BaSrCrO4 (No. 11) was studied in HSE06 hybrid DFT, where its unit-cell edge length a equals 5.908 Å, its length of lattice vector b equals 5.932 Å, its c-axis lattice parameter equals 7.209 Å, its theoretical density equals 4.730 g/cm3, its ⟨dNN⟩ equals 1.990 Å and its conventional unit cell angle β equals 108.7 °.
LaZnGa3 (No. 11) was studied in GGA-PBEsol, where its unit-cell edge length a equals 5.667 Å, its length of lattice vector b equals 5.959 Å, its c-axis lattice parameter equals 5.695 Å, its theoretical density equals 7.141 g/cm3, its ⟨dNN⟩ equals 2.637 Å and its conventional unit cell angle β equals 91.10 °.